According to PBE0-D3(BJ)//ωB97X-D3(BJ), gaseous SnH3(SiMe3) (name: trihydrido(trimethylsilyl)tin) (remark: not checked against measurements) has a vertical ionisation energy (VIE) of 8.98 eV and an adiabatic ionisation potential (AIP) of 8.07 eV. At the DFT (PBEsol) level, the band of the C-H stretch of CH3 bonded to N (the 2nd highest in wavenumber of 3 such; 2 modes per cell) at the reacting site after the step N-H* + Hf(NEtMe)4 → N-Hf(NEtMe)3* + HNEtMe on AlN(10-10) fully covered with Al–NH2 and N–H groups (one adsorbate per top-layer Al or N) (simulation cell of 0.9 nm²) (remark: not checked against measurements; the product may have lower forms; rough, from few k-points) shows an in-plane infrared intensity Ix + Iy per cell of 25 km/mol. At the r2SCAN+rVV10 level, tetragonal-phase (P4mm) PbZr0.5Ti0.5O3(001) with NiO2-terminated LaNiO3(001) top and bottom contacts shorted together (17 cation planes thick, ending in PbO, ordered alloy, cubic perovskite LaNiO3 strained to fit the film, abrupt single-domain model, planes counted from the interface that the polarization points away from) (remark: not checked against measurements; the electrode is strained by up to 5.1%) shows an out-of-plane polar shift between the cation and anion sublattices at cation layer 7 of 0.41 Å, an out-of-plane polar shift between the cation and anion sublattices at cation layer 8 of 0.31 Å, an out-of-plane polar shift between the cation and anion sublattices at cation layer 9 of 0.41 Å, an out-of-plane polar shift between the cation and anion sublattices at cation layer 10 of 0.31 Å, an out-of-plane polar shift between the cation and anion sublattices at cation layer 11 of 0.41 Å and an out-of-plane polar shift between the cation and anion sublattices at cation layer 12 of 0.31 Å. According to HSE06-D3(BJ)//r2SCAN+rVV10, the reaction N-H* + SiH3(NiPr2) → N-SiH3* + HNiPr2 (first ligand exchange) on α-cristobalite SiO2(101) surface with 4.9 NH2/nm² (simulation cell of area 1.63 nm²) (remark: the surface is metastable, as it has a lower form) has a theoretical thin-slab band gap with surface states for the starting surface of 6.01 eV, a highest occupied level of the slab relative to the vacuum level before the reaction of -6.71 eV, a position of the initial slab's lowest empty electronic state relative to E_vac of -0.71 eV, a theoretical energy gap of the thin slab including surface states at the reaction's saddle point of 4.84 eV, a theoretical thin-slab Eg including surface states after reaction and desorption of any gaseous byproduct of 6.06 eV and an E_HOMO (slab, vs. vacuum, after reaction, any gas product removed) of -6.87 eV. At the ωB97M-V/SMD//B3LYP-D4 level, the aqueous cleavage of the Zr-O bond of ZrF3-OZr(OH)3 (a cluster model of ZrO2) by HF (3 further explicit waters, etchant at 1 mol/L, a path on which the metal first binds the new group) (remark: this method missed its lab check; another path, with a much lower barrier, may be taken instead; the metal has fewer neighbors than in many solids, so may react far more easily than its film; the metal may hold too few waters; ωB97M-V's barriers on metals are below measured ones; forms with a further bridge, which can be much lower, were left out) shows a Δ‡G at 25 °C (greatest increase from the reactants or any preceding local minimum) of 57.1 kJ/mol and a log10 of the pseudo-first-order Eyring rate constant per bond in s⁻¹ at 25 °C and 1 mol/L etchant of 2.8. According to a collision-limit estimate on ωB97M(2)//PBE0-D3(BJ), the gas-phase reaction GaCl2(OSiH3) → GaCl(OSiH3) + Cl (remark: not checked against measurements) has a log₁₀ of the upper-bound high-pressure-limit rate coefficient in s⁻¹ at 200 °C of -28.2, a log₁₀ of the upper-bound high-pressure-limit rate coefficient in s⁻¹ at 300 °C of -20.4 and a log₁₀ of the upper-bound high-pressure-limit rate coefficient in s⁻¹ at 400 °C of -14.8. At the PBE0-D3(BJ)//ωB97X-D3(BJ) level, the gas-phase dissociative ionization e⁻ + ZrCpF → ZrF⁺ + Cp + 2 e⁻ (remark: not checked against measurements) shows a thermochemical reaction threshold ΔE(0 K) of 11.42 eV. At the RPBE//rev-vdW-DF2 level, the CH3_ads → CH2_ads + H_ads step on the Ru/Si-terminated surface of CsCl-type RuSi(110) (remark: not checked against measurements) shows a reaction energy with each species adsorbed separately of 0.71 eV.